Bi2GeO5 (Cmc21), point defect Pb(Bi) by r²SCAN with HSE06 band edges (remark: further charges may be stable) → ε(+/−) − Ev 1.17 eV, Ec − ε(+/−) 2.60 eV
Ga5As3Se3 (Pmm2), Se on Ga's site, site 2h at 0.5 0.17 0.5 by HSE06 (remark: further charges may be stable) → ε(3+/+) − Ev 0.11 eV, Ec − ε(3+/+) 1.36 eV, ε(+/0) − Ev 0.55 eV, Ec − ε(+/0) 0.92 eV, ε(0/−) − Ev 0.61 eV, Ec − ε(0/−) 0.86 eV
ordered CdTe0.25Se0.75 (R3m), point defect H(i) by r²SCAN+rVV10 with HSE06 band edges → ε(+/0) − Ev 0.90 eV, Ec − ε(+/0) 0.02 eV
zirconium trisulfide (Cmcm), point defect Cl(S), Wyckoff position 4c at (0, 0.72, 0.25) by r²SCAN+rVV10 with HSE06 band edges → ε(+/−) − Ev 1.59 eV, Ec − ε(+/−) 0.23 eV
Na4CdU3N8 (sodium cadmium uranium nitride) (R-3m), point defect Mg(Na), position 3a, x/a = 0, y/b = 0, z/c = 0 by r²SCAN with HSE06 band edges (remark: further charges may be stable) → ε(+/0) − Ev 1.92 eV, Ec − ε(+/0) 0.35 eV
Li4Ca(BO3)2 (Pnnm), point defect V(B) by HSE06 (remark: further charges may be stable) → ε(−/3−) − Ev 3.69 eV, Ec − ε(−/3−) 2.99 eV
AgMgVO4 (Pnma), O vacancy, site 4c at 0.38 0.25 0.71 by r²SCAN with HSE06 band edges (remark: further charges may be stable) → ε(+/0) − Ev 2.00 eV, Ec − ε(+/0) 1.82 eV, ε(0/−) − Ev 3.28 eV, Ec − ε(0/−) 0.53 eV
MgGa2SiN4 (I-42m), Al on Mg's site by HSE06 → ε(+/0) − Ev 4.15 eV, Ec − ε(+/0) 0.05 eV